Calculated properties

| Crystal | Space group | Case | Functional | Result |
|---|---|---|---|---|
| monoclinic Y₆AsSe₅ | C2/m | - | r²SCAN | product of resistivity and electron mean free path along the least favourable axis 20.5 ×10⁻¹⁶ Ω m² |
| WMn5 | F-43m | - | r²SCAN | imaginary dielectric function ε_2 (interband only) at 3 eV 22; imaginary dielectric function ε_2 (interband only) at 5 eV 11 |
| tetragonal Sr₂MnPtO₆ | I4/m | - | r2SCAN+U | magnitude of the Mn spin magnetic moment with spin-orbit coupling 2.88 μ_B; net spin moment with SOC 3.34 μB per formula unit |
| orthorhombic BaCa₂Zr₂O₇ | Imm2 | - | r²SCAN | mean Bader charge on barium atoms 1.60 e; mean Bader charge on calcium atoms 1.53 e; mean Bader charge on zirconium atoms 2.62 e; mean Bader charge on oxygen atoms -1.41 e |
| monoclinic C₆H₁₀Ba₂O₁₂S₂ | P2₁/m | - | r2SCAN+rVV10 | effective hole mass along a direction tilted 6° from the c axis 16 m_0; hole effective mass m_h* at 6° from the (100) normal 22 m_0; hole effective mass along b 46 m_0 |
| triclinic C₈H₅ClN₂O₆ | P-1 | - | r2SCAN+rVV10 | mean Bader charge on carbon atoms 0.36 e; mean Bader charge on hydrogen atoms 0.11 e; mean Bader charge on oxygen atoms -0.70 e; mean Bader charge on nitrogen atoms 0.42 e; mean Bader charge on chlorine atoms -0.13 e |
| rhombohedral Li₂BaMg₂Si₂ | R-3m | - | r²SCAN | ΔE_f -0.37 eV/atom |
| monoclinic K₂NbBr₂Cl₄ | C2/m | - | r2SCAN+rVV10 shifted to the HSE06 gap | long-wavelength limit of the optical refractive index n_∞ 1.93; high-frequency dielectric constant 3.71; refractive index at a wavelength of 589 nm 1.74; birefringence Δn at long wavelengths 0.077; double refraction for 589 nm light 0.175; lowest photon energy with direct absorption coefficient α_dir ≥ 1 μm⁻¹ 1.61 eV |
| hexagonal GdIr₃B₂ | P6/mmm | 155Gd Mössbauer spectroscopy | r²SCAN | δ(Gd) relative to the SmPd₃ source 0.44 mm/s; nuclear quadrupole coupling constant of gadolinium 9.08 mm/s; principal component of the electric field gradient at the gadolinium site 20.6 ×10²¹ V/m²; quadrupole asymmetry parameter for gadolinium 0.00 |
| Rb4K5As3 | C2/m | - | r2SCAN+rVV10 | distance between the nearest potassium and arsenic atoms 3.03 Å; distance between the nearest rubidium and potassium atoms 3.34 Å; distance between the nearest rubidium and arsenic atoms 3.55 Å |
| tetragonal Mg₅CuGa₄ | P4/mmm | - | r²SCAN | reflectance (λ = 450 nm) 74 %; reflectance (λ = 550 nm) 82 %; reflectance (λ = 633 nm) 87 %; reflectance (λ = 650 nm) 88 % |
| cubic Ba₄SiP₄ | P-43n | - | r2SCAN+rVV10 | elastic constant C11 89.1 GPa; elastic constant C12 23.5 GPa; elastic constant C44 18.1 GPa |
| tetragonal ZrPd₅Sb | P4/mmm | - | r²SCAN | Re ε_r at 633 nm wavelength 8.6; ε″(633 nm) 32 |
| hexagonal Y₂Co₃Ge | P6₃/mmc | - | r²SCAN | imaginary dielectric function ε_2 (interband only) at 0.5 eV 31; imaginary dielectric function ε_2 (interband only) at 0.75 eV 38; imaginary dielectric function ε_2 (interband only) at 1 eV 35; imaginary dielectric function ε_2 (interband only) at 1.25 eV 33; imaginary dielectric function ε_2 (interband only) at 1.5 eV 32; imaginary dielectric function ε_2 (interband only) at 2 eV 24 |
| orthorhombic Sr₂Au₃Ga₅ | Ibam | - | r²SCAN | product of resistivity and electron mean free path along the least favourable axis 21.0 ×10⁻¹⁶ Ω m² |
| orthorhombic Ru₅ZnAl₆ | Immm | - | r²SCAN | reflectance (λ = 450 nm) 44 %; reflectance (λ = 550 nm) 50 %; reflectance (λ = 633 nm) 50 %; reflectance (λ = 650 nm) 50 % |
| Nb3MnRh4 | Pmma | - | r²SCAN | distance between the nearest manganese and rhodium atoms 2.71 Å; distance between the nearest niobium and rhodium atoms 2.71 Å |
| YMoN3 | P21/m | - | r²SCAN | E_above_hull 51 meV atom⁻¹; E_coh 5.89 eV/atom; theoretical density 4.85 g/cc |
| tetragonal Cs₃CdCl₅ | I4/mcm | - | r2SCAN+rVV10 | mean Bader charge on cesium atoms 0.87 e; mean Bader charge on cadmium atoms 1.13 e; mean Bader charge on chlorine atoms -0.75 e |
| monoclinic Na₃Np₄O₁₂ | C2/c | - | r²SCAN | DOS effective mass m_d* of the conduction band 8.9 m_0; effective conduction band density of states (300 K) 6.7e+20 per cm³; gap to the next-higher conduction band in the same spin channel 0.06 eV; effective hole mass 23 m_0; m*_DOS,h 16 m_0; valence band effective density of states N_v at room temperature 1.5e+21 per cm³ |
| monoclinic LaBSe₃ | P2₁/c | - | r²SCAN | E_above_hull 99 meV atom⁻¹; E_coh 4.75 eV/atom; theoretical density 5.33 g/cc |
| monoclinic Na₂SnH₂F₈ | C2/m | - | r²SCAN | principal component of the electric field gradient at the hydrogen site 3.12 ×10²¹ V/m²; quadrupole asymmetry parameter for hydrogen 0.00; absolute value of eQV_zz/h at the hydrogen nucleus 0.216 MHz; frequency of the uppermost H NQR line 0.162 MHz |
| monoclinic Cs₃NaZn₂Sn₂ | Pm | - | r²SCAN | energy separation between the two highest valence bands 0.48 eV |
| triclinic C₈H₂₀O₄P₂Se₅ | P-1 | - | r2SCAN+rVV10 | 2p orbital population per C atom (occupied states) 3.1; occupied C 2p band center relative to the valence band maximum -5.20 eV; 1s orbital population per H atom (occupied states) 0.7; occupied H 1s band center relative to the valence band maximum -5.42 eV; 3p orbital population per P atom (occupied states) 1.7; occupied P 3p band center relative to the valence band maximum -5.74 eV |
| monoclinic CuCo₃(PO₄)₄ | Pm | - | r2SCAN+U | volume 11.4 Å^3/atom |
| rhombohedral Rb₃UPu₃S₈ | R-3m | - | r2SCAN+rVV10 | m_h* (ab plane) 2.3 m_0 |
| CeGdCu2O2S2 | P4mm | - | r²SCAN | CBM effective mass 1.30 m_0 |
| cubic MnCoCuZn | F-43m | - | r²SCAN | net magnetization 1.20 T; spin polarization at E_F 20 % |
| Cs4La3YS8 | R-3m | - | HSE06 | computed band gap E_g 3.22 eV |
| triclinic RbLaGe₂Cl₈ | P-1 | - | r2SCAN+rVV10 | DOS effective mass m_d* of the conduction band 4.1 m_0; effective conduction band density of states (300 K) 2.1e+20 per cm³; E_CB2 − E_CB1 0.07 eV; effective hole mass 3.6 m_0; m*_DOS,h 4.4 m_0; valence band effective density of states N_v at room temperature 2.3e+20 per cm³ |
| Rb2Ce2NpS6 | C2/m | - | HSE06 | computed band gap E_g 2.35 eV |
| Ca3Ni4Sn4 | I-43m | - | r²SCAN | DOS(E_F) (with SOC) 0.61 per eV per atom |